Calculations on an O atom (bonded to 1 In and 2 Ga; 3.77 Å from the defect) at interstitial H (charge +1; as a hydroxyl; nearest metals Zn at 2.4 Å, In at 2.5 Å, Zn at 2.6 Å, Ga at 3.3 Å and Ga at 3.7 Å) in amorphous InGaZnO4 of low density (4.75 g/cm³) with LAK on r2SCAN geometries (remark: such values missed their lab check; a learned potential made the glass) yield a ¹⁷O quadrupolar coupling constant C_Q of 5.53 MHz.